[SCAN] monoclinic In₂GeSiO₇ (No. 8), +3% biaxial strain in the (001) plane (remark: doubtful): m_h* (harmonic average over directions) = 6.961 m_e
[DFT (PBE)] trigonal Cr-V-Bi compound CrVBi₂ (No. 164), +0.8% biaxial strain in the (0001) plane: total magnetic moment per atom = 1.19 μB per atom
[DFT (PBE)] orthorhombic Sn₂Si (tin silicide) (No. 74), -0.5% uniaxial strain along [010]: V/N = 30.5 Å^3/atom
[LAK] monoclinic Cr₂WMoN₄ (chromium tungsten molybdenum nitride) (No. 8), +2.4% biaxial strain in the (100) plane (remark: doubtful: the cells may differ in a second way, such as a distortion that only some of them made, so their differences needn't come from the stated change): strain-induced change in total energy = 21.10 meV per atom
[SevenNet-0 (machine-learned potential)] trigonal Hf₂Zr₄CN₅ (No. 156): lowest optical phonon frequency at Γ (imaginary shown as negative) = 62.68 cm^-1
[PET-MAD-S 1.6 (machine-learned potential)] orthorhombic BaPbZr₂O₆ (barium lead zirconium oxide) (No. 25), +3% biaxial strain in the (001) plane, other dimensions held: strain-induced change in total energy = 26.25 meV per atom, half-trace of the in-plane stress tensor (compression negative) = 8.822 GPa
[MACE-MPA-0 (machine-learned potential)] orthorhombic SrPbTi₂O₆ (strontium lead titanium oxide) (No. 44), +1.5% uniaxial strain along [001]: maximum phonon frequency at Γ (simulation cell) = 787.7 cm^-1, strain-induced change in total energy = 1.227 meV per atom, uniaxial stress (tension positive) = 1.952 GPa
[r2SCAN+rVV10] trigonal Ge₂In₂O₅ (No. 164): m_h* (harmonic average over directions) = 1.316 m_e